DFT results

RPBE//rev-vdW-DF2 run on NH2NH adsorbed on (CH3)3CN-precovered Mo(110) with 2.9 (CH3)3CN per nm², 1.75 nm² of surface per periodic cell (remark: the same calculation in rev-vdW-DF2 missed its lab check on clean surfaces) finished: energy of formation from NH3(g) and H2(g) = 1.25 eV
optB88-vdW//rev-vdW-DF2 run on Ru(PF3) adsorbed on Ru(0001) precovered with 5.9 CO per nm², 1.02 nm² cell (remark: the same calculation in rev-vdW-DF2 missed its lab check on clean surfaces) finished: E_f (vs. Ru(s), HF(g), PH3(g), H2(g)) = -1.62 eV